Task: estimate the PBE result for a C_Al^{0} center in Hf5Al2C3 (No. 166) (supercell of 30 atoms).
Answer: mean outward relaxation of the nearest neighbours around the defect -0.019 angstrom and maximum change in position of a host atom 0.129 angstrom

Task: estimate the PBEsol result for a V_Se^{0} center (site 1 of 2) in Pt4TeS3Se4 (No. 143) (supercell of 36 atoms).
Answer: mean outward relaxation of the nearest neighbours around the defect -0.010 angstrom and maximum change in position of a host atom 0.076 angstrom

Q: What does PBEsol give for a V_O^{0} center (site 1 of 2) in magnesium ditantalate (MgTa2O6) (No. 136) (supercell of 36 atoms)?
A: The mean outward relaxation of the nearest neighbours around the defect is -0.040 angstrom and the maximum change in position of a host atom is 0.195 angstrom.

Task: estimate the r2SCAN result for a N_C^{0} center in Hf3CN2 (No. 139) (supercell of 30 atoms).
Answer: mean outward relaxation of the nearest neighbours around the defect 0.016 angstrom and maximum change in position of a host atom 0.022 angstrom

Task: estimate the PBE+D3(BJ) result for a V_Pt^{0} center in SnPtS2Se2 (No. 156) (supercell of 24 atoms).
Answer: mean outward relaxation of the nearest neighbours around the defect -0.103 angstrom and maximum change in position of a host atom 0.829 angstrom

Q: What does PBE give for a V_W^{0} center (site 2 of 3) in W3MoO12 (No. 75) (supercell of 32 atoms)?
A: The mean outward relaxation of the nearest neighbours around the defect is 0.053 angstrom and the maximum change in position of a host atom is 0.233 angstrom.

Q: What does PBEsol give for a V_Sb^{0} center (6-fold site) in Sr3Zn4Sb4 (No. 12) (supercell of 33 atoms)?
A: The mean outward relaxation of the nearest neighbours around the defect is -0.661 angstrom and the maximum change in position of a host atom is 1.850 angstrom.

Task: estimate the PBE+D3(BJ) result for a neutral Se-on-Mo antisite (next to 6 S) in MoSSe (P-6m2) (24-atom cell).
Answer: mean outward relaxation of the nearest neighbours around the defect 0.084 angstrom and maximum change in position of a host atom 0.126 angstrom

Q: What does PBE give for a V_In^{0} center in InGaAl2O6 (No. 146) (supercell of 40 atoms)?
A: The mean outward relaxation of the nearest neighbours around the defect is 0.097 angstrom and the maximum change in position of a host atom is 0.415 angstrom.

Q: What does PBEsol give for an In_Al^{0} center (site 1 of 3) in InAl3O6 (No. 146) (supercell of 40 atoms)?
A: The mean outward relaxation of the nearest neighbours around the defect is 0.165 angstrom and the maximum change in position of a host atom is 0.198 angstrom.